Q: What does rVV10 give for a 2D slab of CdFeBr<sub>4</sub> in C2/m (1L nanosheet)?
A: The mean distance to the nearest neighbour is 2.692 Å, the height between the outermost atoms is 3.141 Å, the lattice constant a is 3.875 Å and the lattice constant b is 6.865 Å.

Q: What does HSE06@PBE give for HfSnO<sub>4</sub> in Cmmm?
A: The calculated band gap is 3.94 eV.

Task: estimate the PET-OMat-S (machine-learned potential) result for Cs2ZrI6 in Fm-3m.
Answer: volume 48.3 Å³ per atom

Experimentally, Ir (fcc, Fm-3m) has a work function of 5.27 eV (298 K).
Q: What does vdW-DF-C09 give for the (0001) surface of hcp Ir in P63/mmc (15.6 Å film)?
A: The work function is 5.32 eV.

Task: estimate the PBEsol+D3(BJ) result for a neutral selenium vacancy (VSe) (site 2 of 2) in Hg<sub>6</sub>SSe<sub>2</sub>Te<sub>3</sub> in P3m1 (36-atom simulation cell, with respect to the elemental phases) (remark: doubtful: it includes the strain energy of another functional's geometry).
Answer: formation energy 2.55 eV

Q: What does GGA-PBEsol give for MgCd<sub>3</sub>O<sub>4</sub> in Amm2?
A: The volume is 15.8 Å³ per atom.

Task: estimate the LAK result for a neutral arsenic vacancy (VAs) in Al<sub>2</sub>SbAs in P-4m2 (32-atom simulation cell, with respect to the elemental phases) (remark: doubtful: it includes the strain energy of another functional's geometry).
Answer: formation energy 4.69 eV

Q: What does PET-OMat-S (machine-learned potential) give for GeSi2C2Sn in Imm2?
A: The shear modulus (Hill average) is 61.72 GPa and the Young's modulus (Hill average) is 151.4 GPa.